Simulation summary

| crystal | symmetry | system | functional | surface energy [J/m²] |
|---|---|---|---|---|
| BaSrPd4Si4 | No. 123 | (112) surface | DFT (r2SCAN) | 0.91 |